Computed values

r²SCAN run on Co₄Ni₇Pt [P1̄] finished: density of states at the Fermi level = 0.84 per eV per atom
r²SCAN run on La₃Pt₄Zn₇ [C2/m] finished: density of states at the Fermi level = 0.51 per eV per atom
r²SCAN run on YMg₂Ag [Cmcm] finished: density of states at the Fermi level = 0.59 per eV per atom
r²SCAN run on LaZn₃Ge [Cmcm] finished: density of states at the Fermi level = 0.30 per eV per atom
r²SCAN run on Li₂AgPb [F4̄3m] finished: density of states at the Fermi level = 0.26 per eV per atom
r²SCAN run on Gd₂Co₂Hg [Cmmm] finished: density of states at the Fermi level = 0.69 per eV per atom
r²SCAN run on Nb₅VMo₆ [Immm] finished: density of states at the Fermi level = 0.57 per eV per atom
r²SCAN run on SrPt3Ge [P4/nmm] finished: density of states at the Fermi level = 0.27 per eV per atom
r²SCAN run on Ag3BiO4 [P-43n] finished: density of states at the Fermi level = 0.47 per eV per atom
r²SCAN run on V₄Ru₅Cu [P4/mmm] finished: density of states at the Fermi level = 0.64 per eV per atom
r2SCAN+U run on Ce3HfO7 [Cmcm] finished: density of states at the Fermi level = 1.13 per eV per atom
r²SCAN run on ScSi₂ [C2/m] finished: density of states at the Fermi level = 0.25 per eV per atom
r²SCAN run on Ca3Au2Ge4 [C2/m] finished: density of states at the Fermi level = 0.40 per eV per atom
r²SCAN run on CrNi₂Rh₅ [I4/mmm] finished: density of states at the Fermi level = 1.01 per eV per atom
r²SCAN run on Sc₂MgAu [P4/mmm] finished: density of states at the Fermi level = 0.77 per eV per atom
r2SCAN+rVV10 run on CrNbSe₅ [P2₁/m] finished: density of states at the Fermi level = 0.23 per eV per atom